DFT results

Task: estimate the r2SCAN+U result for rhombohedral F6MgNi in R-3.
Answer: principal component of the electric field gradient at the magnesium site -0.155 ×10²¹ V/m², EFG asymmetry parameter η at the Mg site 0.00, unsigned quadrupole coupling constant (QCC) of Mg 0.748 MHz, highest pure quadrupole resonance frequency of magnesium 0.224 MHz, principal component of the electric field gradient at the nickel site 0.26 ×10²¹ V/m² and EFG asymmetry parameter η at the Ni site 0.00

Task: estimate the r2SCAN result for monoclinic Ga2S3Y6 in C2/m.
Answer: principal component of the electric field gradient at the gallium site -7.53 ×10²¹ V/m², EFG asymmetry parameter η at the Ga site 0.01, unsigned quadrupole coupling constant (QCC) of Ga 31.1 MHz and highest pure quadrupole resonance frequency of gallium 15.6 MHz

Task: estimate the r2SCAN+rVV10 result for tetragonal Ag2AlMnTe4 in I-4.
Answer: principal component of the electric field gradient at the manganese site -0.90 ×10²¹ V/m², EFG asymmetry parameter η at the Mn site 0.00, unsigned quadrupole coupling constant (QCC) of Mn 7.19 MHz, highest pure quadrupole resonance frequency of manganese 2.16 MHz, principal component of the electric field gradient at the aluminum site -0.14 ×10²¹ V/m² and EFG asymmetry parameter η at the Al site 0.00

Task: estimate the r2SCAN+rVV10 result for rhombohedral B2CsI8Tl in R-3.
Answer: principal component of the electric field gradient at the boron site -0.142 ×10²¹ V/m², EFG asymmetry parameter η at the B site 0.00, unsigned quadrupole coupling constant (QCC) of B 0.139 MHz and highest pure quadrupole resonance frequency of boron 0.070 MHz

Q: What does r2SCAN give for ZrIn5 in P4/mmm?
A: The principal component of the electric field gradient at the zirconium site is 5.80 ×10²¹ V/m², the EFG asymmetry parameter η at the Zr site is 0.00, the unsigned quadrupole coupling constant (QCC) of Zr is 24.7 MHz and the highest pure quadrupole resonance frequency of zirconium is 7.41 MHz.

Q: What does r2SCAN give for tetragonal InLa2P3Pd4 in P-4m2?
A: The principal component of the electric field gradient at the lanthanum site is -6.85 ×10²¹ V/m², the EFG asymmetry parameter η at the La site is 0.66, the unsigned quadrupole coupling constant (QCC) of La is 34.1 MHz, the highest pure quadrupole resonance frequency of lanthanum is 6.98 MHz, the principal component of the electric field gradient at the indium site is -15.8 ×10²¹ V/m² and the EFG asymmetry parameter η at the In site is 0.00.

Q: What does r2SCAN give for tetragonal CaLa2Zn2 in P4/mbm?
A: The principal component of the electric field gradient at the calcium site is 2.28 ×10²¹ V/m², the EFG asymmetry parameter η at the Ca site is 0.00, the unsigned quadrupole coupling constant (QCC) of Ca is 2.25 MHz, the highest pure quadrupole resonance frequency of calcium is 0.481 MHz, the principal component of the electric field gradient at the lanthanum site is -6.21 ×10²¹ V/m² and the EFG asymmetry parameter η at the La site is 0.84.

Task: estimate the r2SCAN+rVV10 result for trigonal Cd2Cl9Rb3Sr in P-3m1.
Answer: principal component of the electric field gradient at the strontium site -1.97 ×10²¹ V/m², EFG asymmetry parameter η at the Sr site 0.00, unsigned quadrupole coupling constant (QCC) of Sr 14.5 MHz, highest pure quadrupole resonance frequency of strontium 2.42 MHz, principal component of the electric field gradient at the cadmium site 0.34 ×10²¹ V/m² and EFG asymmetry parameter η at the Cd site 0.00

Q: What does r2SCAN+U+rVV10 give for monoclinic Cl6CuMnTl in C2?
A: The principal component of the electric field gradient at the manganese site is -1.60 ×10²¹ V/m², the EFG asymmetry parameter η at the Mn site is 0.23, the unsigned quadrupole coupling constant (QCC) of Mn is 12.8 MHz and the highest pure quadrupole resonance frequency of manganese is 3.79 MHz.

Q: What does r2SCAN give for trigonal CHfSnTa in P-3m1?
A: The principal component of the electric field gradient at the hafnium site is 10.5 ×10²¹ V/m², the EFG asymmetry parameter η at the Hf site is 0.00, the unsigned quadrupole coupling constant (QCC) of Hf is 853 MHz, the highest pure quadrupole resonance frequency of hafnium is 183 MHz, the principal component of the electric field gradient at the tantalum site is 2.41 ×10²¹ V/m² and the EFG asymmetry parameter η at the Ta site is 0.00.

Task: estimate the r2SCAN+rVV10 result for monoclinic ordered Ba3PtBr1.5Cl0.5 in C2/m.
Answer: principal component of the electric field gradient at the chlorine site -1.07 ×10²¹ V/m², EFG asymmetry parameter η at the Cl site 0.35, unsigned quadrupole coupling constant (QCC) of Cl 2.12 MHz and highest pure quadrupole resonance frequency of chlorine 1.08 MHz

Q: What does r2SCAN+rVV10 give for tetragonal ordered Rb0.5Na0.5InBr4 in I-4m2?
A: The principal component of the electric field gradient at the rubidium site is -0.23 ×10²¹ V/m², the EFG asymmetry parameter η at the Rb site is 0.00, the unsigned quadrupole coupling constant (QCC) of Rb is 0.736 MHz, the highest pure quadrupole resonance frequency of rubidium is 0.368 MHz, the principal component of the electric field gradient at the sodium site is -0.30 ×10²¹ V/m² and the EFG asymmetry parameter η at the Na site is 0.00.